According to GGA-PBEsol, O$_{\mathrm{N}}$ (next to 6 Hf) in cubic ZrHf$_3$N$_4$ in Pm$\bar{3}$m, no. 221 (1/16 substitution) has an energy of substitution of -0.87 eV.
At the MACE-MPA-0 (machine-learned potential) level, TiVO4 in P-421m shows a lowest ω$_{opt}$(Γ) (< 0 if imaginary) of 18.40 cm^-1.
According to MACE-MPA-0 (machine-learned potential), TiTaAl4 in Amm2 has a bulk elastic modulus of 145 GPa.
According to PBE+D3(BJ), Ga$_{\mathrm{Sn}}$ in vacancy-ordered double perovskite rubidium hexachlorostannate(IV) in Fm$\bar{3}$m, no. 225 (1/4 substitution) (remark: doubtful) has a total spin moment m$_s$ of the cell of 0.268 μB and a highest spin magnetic moment among all atomic sites of 0.027 μB.
According to PET-MAD-S 1.6 (machine-learned potential), tetragonal InHF$_2$ in P4/mmm, no. 123 has a V/N of 16.2 Å^3/atom.
According to HSE06@PBE, the (010) surface plane of orthorhombic PdLi$_2$O$_2$ in Immm, no. 71 (film 7.6 angstroms in thickness) has a computed minimum direct band gap of 3.182 eV.
According to PBE+D3(BJ), a two-dimensional structure of triclinic Re$_3$Te$_2$Se$_2$Br in P$\bar{1}$, no. 2 (N = 2 layers) has an average nearest-neighbor distance of 2.571 Å, a thickness between the outermost atoms of 17.08 Å and an average interlayer distance d of 8.787 Å.
At the PET-OMAD-S (machine-learned potential) level, the (001) surface plane of monoclinic zirconium(IV) oxide in P2$_1$/c, no. 14 (film 5.2 angstroms in thickness) shows a surface energy per unit area of 1.32 J m⁻². In the lab, ZrO2 (monoclinic, P21/c) shows a mean surface energy of 2.9 J/m² (surface enthalpy, hydrated surface, averaged over facets, calorimetry on nanoparticles).
According to GGA-PBE, Vac$_{\mathrm{Ge}}$ (q = 0) (site 3 of 3) in monoclinic SnGe$_3$Si$_2$N$_8$ in Pm, no. 6 (vs. pure elements, 28 atoms/cell) has a formation enthalpy of 8.33 eV.
At the GGA-PBE level, the (001) surface plane of K2NiF4-type RuBa$_2$O$_4$ (film 20.0 angstroms in thickness) shows an electronic DOS in a window of about ±0.2 eV centered on the Fermi energy of 0.653 states/eV per atom.
According to r²SCAN, Sn$_{\mathrm{Bi}}$ in a sheet of BiSbSeTe$_2$ (1/4 substitution) has a work function of 4.95 eV.
According to LDA, the (11-20) surface of Ba2OS in P3m1 (9.2 Å film) has an electron affinity χ of 2.12 eV.
According to MACE-MPA-0 (machine-learned potential), Mg$_{\mathrm{Al}}$ in trigonal Ga$_3$Al$_2$ScAs$_6$ in P31m, no. 157 (1/6 substitution) has an energy of substitution of 0.34 eV.
According to r²SCAN, trigonal Y$_2$CH$_2$ in P$\bar{3}$m1, no. 164 (remark: doubtful) has an electronic DOS in a window of about ±0.2 eV centered on the Fermi energy of 0.055 states/eV per atom.
At the GGA-PBE level, the (11-20) surface of ZnGePAs in R3m (8.0 Å film) shows a valence band maximum below the vacuum level of 4.93 eV.
According to GGA-PBEsol, the (10$\bar{1}$0) surface plane of wurtzite cadmium(II) selenide (film 7.6 angstroms in thickness) has a valence band maximum below the vacuum level of 5.75 eV. In experiments on CdSe (P63mc), the ionisation energy is 6.65 eV.
According to LDA, Vac$_{\mathrm{Hf}}$ (q = 0) in a sheet of hafnium(IV) selenide (HfSe$_2$) (supercell of 36 atoms) (remark: doubtful: the moment doesn't fit the electron count, so bands are partly filled on this k-mesh) has a total spin moment m$_s$ of the cell of 1.5 μB and a highest spin magnetic moment among all atomic sites of 0.225 μB.
At the GGA-PBEsol level, W2Co3Mo3 in C2 shows an average distance d$_{avg}$ from Mo to the 8 nearest atoms of 2.641 Å and an average distance d$_{avg}$ from Co to the 8 nearest atoms of 2.573 Å.
According to LDA, K2TaNbO6 in Fm-3m has a V/N of 12.3 Å^3/atom.
According to LDA, rhombohedral ZnSnS$_2$ in R3m, no. 160 (remark: doubtful) has an effective mass of electrons of 0.44 m₀.
At the vdW-DF-C09 level, monoclinic Al$_4$ZrBaSiGe$_3$ in Pm, no. 6 shows a computed bandgap energy of 0.00 eV.
According to r²SCAN, trigonal Sn$_2$SiGe$_3$ in P3m1, no. 156 has an electronic DOS in a window of about ±0.4 eV centered on the Fermi energy of 0.042 states/eV per atom.
According to GGA-PBE, the (10-10) surface of PbSnS2 in R-3m (5.9 Å film) has an electron affinity χ of 3.81 eV.
According to GGA-PBEsol, trigonal AlB$_2$P$_2$As in P3m1, no. 156 has a heat of formation of -0.10 eV atom⁻¹.